Calculated properties

compound	symmetry	system	theory	result
cubic Ba2BiIrO6 (barium bismuth iridium oxide)	Fm-3m	193Ir Mössbauer parameters	r²SCAN	chemical isomer shift of Ir relative to iridium metal -0.21 mm/s; electric quadrupole splitting at the iridium nucleus 0.00 mm/s
MnRh2Ir	I4/mmm	193Ir Mössbauer spectrum	r²SCAN	chemical isomer shift of Ir relative to iridium metal 0.65 mm/s
trigonal BiZrIrO6 (bismuth zirconium iridium oxide)	P-31c	193Ir Mössbauer parameters	r²SCAN	chemical isomer shift of Ir relative to iridium metal -0.35 mm/s
ScHfFeIr	F-43m	193Ir Mössbauer spectrum	r²SCAN	chemical isomer shift of Ir relative to iridium metal 2.01 mm/s
tetragonal VFeIr2 intermetallic	P4/mmm	193Ir Mössbauer parameters	r²SCAN	chemical isomer shift of Ir relative to iridium metal 0.96 mm/s
triclinic Ti3NbIr intermetallic	P-1	193Ir Mössbauer parameters	r²SCAN	chemical isomer shift of Ir relative to iridium metal 1.92 mm/s
Y2CoIrGa4	Amm2	193Ir Mössbauer spectrum	r²SCAN	chemical isomer shift of Ir relative to iridium metal 0.50 mm/s
orthorhombic ZrIrPtCu intermetallic	Pmmm	193Ir Mössbauer parameters	r²SCAN	chemical isomer shift of Ir relative to iridium metal 0.35 mm/s